Within DFT (r2SCAN), tetragonal BaSrZnF₆ (No. 107) is found to have a computed band gap of 5.5 eV. Within r2SCAN+rVV10, CrI2 (Immm) is found to have a magnetic moment of 0.0 μB per atom. Within hybrid DFT (HSE06), orthorhombic MgCdSe₂ (No. 33) is found to have a computed band gap of 2.6 eV. orthorhombic LiLaFeTe₃ (No. 63) was studied in DFT (r2SCAN), where its magnetic moment equals 0.0 μB per atom. RbBaNiO3 (Cmce) was studied in r2SCAN+U, where its volume equals 18 Å^3/atom. tetragonal YRe₄Al₈ (No. 139) was studied in DFT (r2SCAN), where its magnetic moment equals 0.0 μB per atom. tetragonal CuPN₂ (No. 122) was studied in r2SCAN, on the structure from r2SCANh, where its r2SCAN electronic dielectric constant ε∞ equals 6.01. Within r2SCAN+rVV10, NaInS2 (P2) (remark: the crystal is unstable) is found to have an energy to release solid elemental sulfur of 1.56 eV per S atom.